Simulation summary

## BaYMn2O5 (space group P4/nmm)
r²SCAN+U results
energy of formation: -2.8 eV/atom

## orthorhombic Mo$_{3}$C$_{2}$H (space group #71)
r2SCAN results
energy of formation: 0.0 eV/atom

## orthorhombic N2 O3 Zr3 (space group #63)
r2SCAN results
energy of formation: -2.9 eV/atom

## monoclinic P1 Pt1 Si1 (space group #14)
r2SCAN results
energy of formation: -0.6 eV/atom

## orthorhombic Co2 Ge2 H3 La3 O1 (space group #44)
r2SCAN results
energy of formation: -1.1 eV/atom

## cubic zinc hafnium selenide (ZnHf$_{2}$Se$_{4}$) (space group #227)
r2SCAN results
energy of formation: -1.2 eV/atom

## tetragonal lanthanum nickel selenide (La$_{3}$NiSe$_{4}$) (space group #122)
r2SCAN results
energy of formation: -1.9 eV/atom

## trigonal CAS2 (CaAl$_{2}$Si$_{2}$O$_{8}$) (space group #165)
r2SCAN results
energy of formation: -3.2 eV/atom
measured: CaAl2Si2O8 (P-1): formation enthalpy -4227.9 kJ/mol, or -3.3707 eV/atom (298 K)

## In4Ge4Si4AsP3 (space group P21)
r²SCAN+rVV10 results
energy of formation: -0.1 eV/atom

## trigonal manganese vanadium chloride (MnV$_{5}$Cl$_{12}$) (space group #164)
r²SCAN+U+rVV10 results
energy of formation: -1.6 eV/atom

## rhombohedral Co5 P1 Si9 (space group #160)
r2SCAN results
energy of formation: -0.4 eV/atom

## PbFCl-type barium hydride chloride
r²SCAN+rVV10 results
energy of formation: -1.9 eV/atom